At the DFT (PBE) level, substitutional Ti on the Hf site in Hf2Au (I4/mmm) (-0.75% biaxial strain in the (001) plane, 1/18 doping) (remark: doubtful: it includes the strain energy of another functional's geometry) shows an energy of substitution of 0.2 eV.
At the DFT (PBEsol) level, substitutional Ge on the As site in SrAg4AsSb (R3m) (1 in every 4 substituted) shows an energy of substitution of 0.5 eV.
At the DFT (PBE) level, Nb substituting for Ti (site 1 of 2) in ZrTi3O8 (C222) (1 in 9) (remark: doubtful) shows an energy of substitution of 1.3 eV.
At the DFT (PBE) level, substitutional Ga on the In site in ZnInAlS4 (R3m) (1 in every 4 substituted) shows an energy of substitution of 0.3 eV.
At the DFT (r2SCAN) level, substitutional As on the Sn site (next to 3 Au and 3 Cu) in Au3CuSn4 (P-3m1) (1 in every 16 substituted) (remark: doubtful) shows an energy of substitution of 0.6 eV.
At the DFT (PBE) level, substitutional Zn on the B site in In2BPAs2 (I-4m2) (1 in every 5 substituted) shows an energy of substitution of -2.4 eV.
According to DFT (r2SCAN), substitutional Y on the Sc site in rocksalt ScP (1 in every 16 substituted) has an energy of substitution of -0.1 eV.
At the rev-vdW-DF2 level, substitutional Zn on the Al site (next to 3 Al, 3 Cu, 3 Ni and 1 Pt) in PtNiCuAl3 (R3m) (1 in every 12 substituted) (remark: doubtful: it includes the strain energy of another functional's geometry) shows an energy of substitution of 0.7 eV.
According to DFT (PBE), substitutional Ga on the Si site (site 1 of 5) in SnSi5C6 (P3m1) (1 in every 15 substituted) has an energy of substitution of 2.0 eV.
At the DFT (PBEsol) level, Ta substituting for W in a sheet of Cu2WP2Cl2 (1 in 4) shows an energy of substitution of -1.0 eV.
At the DFT (PBE) level, Mo substituting for Nb in SbNbS4 (P-6m2) (1 in 4) (remark: doubtful: it includes the strain energy of another functional's geometry) shows an energy of substitution of 0.9 eV.
According to DFT (PBEsol), substitutional Ge on the P site in cubic TiP2O7 (Pa-3) (1 in every 8 substituted) has an energy of substitution of 4.7 eV.
At the DFT-LDA level, Bi substituting for Se (site 3 of 3) in a sheet of Sb4Se3Te3 (1 in 6) (remark: doubtful) shows an energy of substitution of 1.1 eV.
At the DFT (r2SCAN) level, substitutional Zr on the Nb site in BaNbS3 (P63/mmc) (1 in every 6 substituted) shows an energy of substitution of -1.9 eV.
At the DFT (r2SCAN) level, substitutional Sn on the Ge site (next to 4 Ge) in Ge2Si (I-4m2) (1 in every 20 substituted) shows an energy of substitution of 0.3 eV.
At the DFT (PBE) level, substitutional Al on the Si site in C54 TiSi2 (Fddd) (+1% biaxial strain in the (001) plane, 1/24 doping) shows an energy of substitution of 0.4 eV.